DFT results

## IrSn (space group P-3m1), Ni substituting for Sn, 1 in 18
r2SCAN meta-GGA results
mean density of states in a window of roughly ±0.4 eV centred on EF: 0.503 states/eV per atom

## LaYOs4 (space group #216)
MS-B86bl results
mean density of states in a window of roughly ±0.4 eV centred on EF: 1.106 states/eV per atom

## HfTiGe (space group #139)
r2SCAN+SOC results
mean density of states in a window of roughly ±0.4 eV centred on EF: 0.836 states/eV per atom

## MnTa2S4Se2 (space group #156), Zr replacing Ta (site 1 of 2), 1 in every 8 substituted
r2SCAN+rVV10 results
remark: not the ground state
mean density of states in a window of roughly ±0.4 eV centred on EF: 0.412 states/eV per atom
spin polarization around the Fermi energy: 15.52 %
total magnetic moment per cell: 15.17 μ_B
maximum spin magnetic moment on a single atom: 3.380 μ_B

## Ba2Sb2As3P (space group #1)
r2SCAN meta-GGA results
mean density of states in a window of roughly ±0.4 eV centred on EF: 0.082 states/eV per atom
mixing enthalpy with respect to C2/m BaSbAs2 and C2/m BaSbP2: 6.268 meV per atom

## TiTaW4 (space group Cmmm), Hf substituting for Ti, 1 in 6
DFT (PBEsol) results
mean density of states in a window of roughly ±0.4 eV centred on EF: 0.686 states/eV per atom

## A-site-ordered perovskite SrFe4Cu3O12, neutral vacant Fe site, calculated in a cell of 40 atoms
DFT (PBEsol) results
mean density of states in a window of roughly ±0.4 eV centred on EF: 0.438 states/eV per atom
spin polarization around the Fermi energy: -16.32 %
total magnetic moment per cell: 15.37 μ_B
maximum spin magnetic moment on a single atom: 1.845 μ_B

## TaMoW2B2 (space group #65)
BEEF-vdW results
mean density of states in a window of roughly ±0.4 eV centred on EF: 0.438 states/eV per atom

## CuPd4O8 (space group #160)
DFT (PBEsol) results
mean density of states in a window of roughly ±0.4 eV centred on EF: 0.503 states/eV per atom
spin polarization around the Fermi energy: 4.63 %
Voigt–Reuss–Hill shear modulus: 11.00 GPa
modulus of elasticity (Hill average): 32.06 GPa
highest phonon frequency at q = 0 for the cell used in the calculation: 567.8 cm-1
maximum spin magnetic moment on a single atom: 0.251 μ_B

## Ge4Si11C (space group #6), P replacing Si (site 9 of 11), 1 in every 22 substituted
HSE06 hybrid DFT results
mean density of states in a window of roughly ±0.4 eV centred on EF: 0.098 states/eV per atom

## Ba3Cu4P4 (space group #164), As replacing P (3-fold site), 1 in every 12 substituted
HSEsol results
mean density of states in a window of roughly ±0.4 eV centred on EF: 0.320 states/eV per atom

## WMoRuNi (space group #47)
HSE06 hybrid DFT results
mean density of states in a window of roughly ±0.4 eV centred on EF: 0.453 states/eV per atom

## Sc3ZnAl3Ge2 (space group #157)
SCAN+rVV10 results
mean density of states in a window of roughly ±0.4 eV centred on EF: 0.442 states/eV per atom

## ordered Ga0.5Al0.5Sb (space group #21), As replacing Sb, 1 in every 16 substituted
DFT-LDA results
remark: doubtful: the cells may differ in a second way, such as a distortion that only some of them made, so their differences needn't come from the stated change
mean density of states in a window of roughly ±0.4 eV centred on EF: 0.370 states/eV per atom

## TaMoS2Te2, W replacing Ta in a sheet, 1 in every 6 substituted
HSE06 hybrid DFT results
mean density of states in a window of roughly ±0.4 eV centred on EF: 0.310 states/eV per atom

## RhSn2 (space group #140)
vdW-DF3-opt1 results
mean density of states in a window of roughly ±0.4 eV centred on EF: 0.387 states/eV per atom